r²SCAN+U gives Ba1 Cr1 O2 in Cmcm, No. 63 a ΔH_f of -2.40 eV atom⁻¹.

r2SCAN predicts that ScNiIr in Imma has a ΔH_f of -0.73 eV atom⁻¹.

r²SCAN+U predicts that F6 Fr1 Mn1 in Pbca, No. 61 has a ΔH_f of -2.39 eV atom⁻¹.

r2SCAN gives B8 Co1 Cr1 in P2/m, No. 10 (non-spin-polarized) a ΔH_f of -0.15 eV atom⁻¹.

r²SCAN+U gives α-Sr₂CrO₄ in I4/mmm, No. 139 a ΔH_f of -2.79 eV atom⁻¹.

r²SCAN+rVV10 predicts that Te8IBr in P1 has a ΔH_f of -0.04 eV atom⁻¹.

HSEsol predicts that In1 K3 P2 in Ibam, No. 72 has a ΔH_f of -0.45 eV atom⁻¹.

r2SCAN gives Al2 Pd2 Si1 in P3̄m1, No. 164 a ΔH_f of -0.59 eV atom⁻¹.